First-principles data

## Ni3B (space group Pnma), (111) surface, no spin
r²SCAN results
surface energy per unit area: 2.58 J/m2

## Sc3Ag4Al4 (space group Immm), (114) surface
r²SCAN results
surface energy per unit area: 1.24 J/m2

## Sc5Ti3N8 (space group R-3m), (01-12) surface
r²SCAN results
surface energy per unit area: 1.42 J/m2

## BaLi2SiTe4 (space group #121), (100) facet
r²SCAN results
surface energy per unit area: 0.33 J/m2

## AlSb, (210) facet
r2SCAN+rVV10 results
surface energy per unit area: 0.98 J/m2

## Cu2RbS3 (space group #12), (310) facet
r²SCAN results
surface energy per unit area: 0.12 J/m2

## Sr2AuSb (space group Fm-3m), (321) surface
r2SCAN+rVV10 results
surface energy per unit area: 0.74 J/m2

## ScAsO3 (space group #160), (12-32) facet
r²SCAN results
surface energy per unit area: 0.87 J/m2

## HgLiAsO4 (space group #82), (100) facet
r²SCAN results
surface energy per unit area: 0.39 J/m2

## CoFe6Ge (space group #166), (11-20) facet
r²SCAN results
surface energy per unit area: 2.17 J/m2

## Ga4Ir2Mn (space group #166), (01-15) facet
r²SCAN results
surface energy per unit area: 1.21 J/m2

## AgCdGaTe3 (space group I-42d), (103) surface
r2SCAN+rVV10 results
surface energy per unit area: 0.42 J/m2